First-principles data

PET-OMAD-S (machine-learned potential) predicts that CSb2Sc2Y2 in I4/mmm has a frequency of the lowest Γ-point optical mode (negative values denote imaginary frequencies) of 81.87 cm-1.
DFT (r2SCAN) predicts that intermetallic Rh3Co in Pm-3m has a frequency of the lowest Γ-point optical mode (negative values denote imaginary frequencies) of 154.6 cm-1.
DFT-PBEsol gives ordered Zn0.5Cd0.5Se0.25S0.75 in P1 (remark: without LO-TO splitting) a top zone-centre optical mode of 329 cm-1.
r2SCAN+SOC predicts that intermetallic CaLaAgCu in F-43m has a volume per atom of 24.8 A^3/atom.
PET-MAD-S 1.6 (machine-learned potential) predicts that C3NRu2Ti2 in Cmmm has a formation energy from the elements of -0.29 eV per atom.
DFT (r2SCAN) gives Zr3WN4 (zirconium tungsten nitride) in Pmm2 an EPC constant λ of 0.572 and an average distance an electron travels between collisions at room temperature of 3.690 nm.
DFT (r2SCAN) gives ordered Hg0.4Cd0.6S0.4Te0.6 in Imm2 a crystal density of 6.315 g/cc, an average nearest-neighbor distance of 2.685 angstrom, a cell parameter a of 4.470 angstrom, a unit-cell parameter b of 4.471 angstrom, a cell parameter along the c axis of 31.19 angstrom and a mean distance between the cadmium site and the 4 closest atoms of 2.703 angstrom.
hybrid DFT (HSE06) gives Na2YInO4 (sodium yttrium indium oxide) in P2/m a calculated band-gap energy of 4.12 eV.